ordered Si$_{0.375}$Ge$_{0.625}$O$_{2}$ (space group P1, #1) by DFT (PBEsol) → alloy formation enthalpy from the C2/c parent compounds SiO$_{2}$ and GeO$_{2}$ 10.91 meV/atom
ordered Si$_{0.625}$Ge$_{0.375}$O$_{2}$ (space group P1, #1) by rigid-ion Morse (force field) → alloy formation enthalpy from the C2/c parent compounds SiO$_{2}$ and GeO$_{2}$ 9.676 meV/atom